1. Ge(110), with one H on each top Ge atom, etch step (*Ge)(*GeH)2GeH + HF(g) + H2O(g) → (*Ge)(*GeH)GeHF + *GeH2 + H2O(g) (HF breaking the Ge-Ge chain bond, with H2O as the proton's relay), 1.36 nm² cell: r²SCAN+rVV10 Ge-F distance at the transition state (a bond that the reaction forms) 1.91 Å, O-H distance at the transition state (a bond that the reaction forms) 1.07 Å, Ge-H distance at the transition state (a bond that the reaction forms) 2.05 Å, F-H distance at the transition state (a bond that the reaction breaks) 1.34 Å, O-H distance at the transition state (a bond that the reaction breaks) 1.07 Å, Ge-Ge distance at the transition state (a bond that the reaction breaks) 3.26 Å
2. Si(100)-(2×1):H with one H on each dimer atom, etch step (*Si)2(*SiH)GeF + HF(g) → (*Si)2GeF2 + *SiH2 (HF breaking the Ge-Si dimer bond; Ge in place of the reacting Si atom), surface area of 1.18 nm² per cell: r²SCAN+rVV10 Ge-F distance at the transition state (a bond that the reaction forms) 2.14 Å, Si-H distance at the transition state (a bond that the reaction forms) 2.04 Å, F-H distance at the transition state (a bond that the reaction breaks) 1.02 Å, Ge-Si distance at the transition state (a bond that the reaction breaks) 3.13 Å, lower bound on the transition state's imaginary frequency 247 cm-1
3. Si0.5Ge0.5(100)-(2×1), with one H on each dimer atom, etch step (*Ge)2(*SiH)GeF + HF(g) + H2O(g) → (*Ge)2GeF2 + *SiH2 + H2O(g) (HF breaking the Ge-Si dimer bond, with H2O as the proton's relay), 1.22 nm² cell: r²SCAN+rVV10 (remark: one random arrangement of the alloy) Ge-F distance at the transition state (a bond that the reaction forms) 1.90 Å, O-H distance at the transition state (a bond that the reaction forms) 1.11 Å, Si-H distance at the transition state (a bond that the reaction forms) 2.24 Å, F-H distance at the transition state (a bond that the reaction breaks) 1.24 Å, O-H distance at the transition state (a bond that the reaction breaks) 1.01 Å, Ge-Si distance at the transition state (a bond that the reaction breaks) 3.26 Å